Mo (#229), freestanding 0.63-nm-thick (100)-oriented thin film, 4 atomic layers, with 10.1 Cl atoms/nm² adsorbed in an ordered layer on the top face, 300 K, current along [001]
functional: PBEsol on rescaled r²SCAN geometries
remark: not checked against measurements; the adsorbed atoms are so close that they probably repel and overlap; for the clean film: functionals differ widely on its moments
ratio to the clean film's ballistic conductance (along the same crystal direction): 0.439

otherwise H-passivated Si(001)-(2×1) surface, gain peak (mostly the symmetric Si-H stretch of SiH3 bonded to Ge) in the infrared difference spectrum (after less before, reacting groups only, field normal to the surface, 20 cm-1 line width) of the step SiH4(g) → SiH3* + H* (at the two atoms of one dimer (bare Si and bare Ge)), 2.4 nm² cell
functional: r²SCAN+rVV10
remark: the product may have lower forms
harmonic wavenumber: 2201 cm-1

GaP (#216), in tension along [110], other stresses relaxed
functional: r²SCAN
volume change (at 1% tensile strain): 0.6 %
volume change (at 2.5% tensile strain): 1.4 %
volume change (at 5% tensile strain): 2.7 %
volume change (at 7.5% tensile strain): 3.9 %
volume change (at 10% tensile strain): 5.2 %
volume change (at 12.5% tensile strain): 6.2 %

CO adsorbed on Hf/N-terminated HfN(100), 1.03 nm² cell
functional: rev-vdW-DF2
work function (1.0 per nm²): 3.28 eV
mean Bader charge per adsorbate (1.0 per nm²): -0.82 e
work function (3.9 per nm²): 4.06 eV
mean Bader charge per adsorbate (3.9 per nm²): -0.35 e
work function (5.8 per nm²): 4.42 eV
mean Bader charge per adsorbate (5.8 per nm²): -0.33 e

polar o-phase of HfO2 (Pca2₁), (011) film at -3% biaxial strain, lowest unconstrained path found for polarization reversal in 32 formula units
functional: r²SCAN
remark: not checked against measurements; the path passes a structure below both polar states
switching barrier: 17.5 meV per formula unit

3C polytype of SiC (F-43m) with boron substituting for 6.25% of the silicon at a dopant density of 3.0×10²¹ cm⁻³, periodic array of neutral dopants, at the undoped r2SCAN lattice, no spin-orbit coupling
functional: r²SCAN
remark: not checked against measurements
calculated band gap of the undoped host: 1.720 eV

(211) twin boundary of C11b-structured WSi2
functional: PBEsol + Landauer transport
remark: the same calculation in r2SCAN missed its lab check on pure metals' clean boundaries; sensitive to the cell, as the crystal has few channels
specific resistance: 11.6 fΩ m²
mean electron reflection probability: 62.6 %
Landauer conductance per area: 0.05400 ×10¹⁵ S/m²

Ti(NH)I2* dissociation into TiI2* and NH* on the N/Ti-terminated TiN(100) surface
functional: rev-vdW-DF2
remark: the saddle has no imaginary mode on a rigid slab
Ti-N distance in the transition state (breaking bond): 3.63 Å
net Bader charge on the adsorbate in the transition state: -0.71 e
zero-point correction to the forward barrier: -0.02 eV

thermal ALD of NiAl on Al/Ni-terminated NiAl(110) from Ni(EtCp)2, then AlH(CH3)2, doses: 10 Pa for 2 s then 100 Pa for 10 s, with 5 s purges
functional: a mean-field microkinetic model on r²SCAN+rVV10//rev-vdW-DF2 (worse than guessing on published processes)
remark: this model missed its lab check; growth from the precursor alone may be false; the model has no sink for the precursor's carbon, so any that stays limits growth; saturation is unsure, as dense layers rebuild the surface; no growth of NiAl, with solid C favoured; that may be false, as this functional puts deposition too far uphill; not yet steady
net Al growth per cycle (200 °C): 0.00 atoms/nm²
net Ni growth per cycle (200 °C): 0.011 atoms/nm²

interstitial F in amorphous InGaZnO4, at a site where it rests at charge -1 as a fluoride ion, with F bonded to Ga at 2.06 Å, Ga at 2.23 Å, In at 2.24 Å, In at 2.61 Å, Fermi level at the conduction band minimum, against ½F2
functional: HISS
remark: a learned potential made the glass; not checked against measurements; one site in one model
formation energy (charge -1): -3.32 eV

ScIr3B4 (#176), r2SCAN structure
functional: PBEsol + Boltzmann transport with a constant mean free path
remark: the same calculation in r2SCAN missed its lab check
ordinary weak-field Hall coefficient at 295 K (negative if electron-like) (field along a): 26.8 ×10⁻¹⁰ m³/C
ordinary weak-field Hall coefficient at 295 K (negative if electron-like) (field along c): 15.2 ×10⁻¹⁰ m³/C
ordinary weak-field Hall coefficient at 295 K (negative if electron-like) (averaged over directions): 22.9 ×10⁻¹⁰ m³/C

wurtzite BeO (P63mc), interstitial Mo
functional: r²SCAN with HSE06 band edges
remark: a lower state may be missing; the carriers may be the host's own; a charge may not be stable; the guest may have taken a host atom's site; a further charge may be stable
highest stable charge: 5 e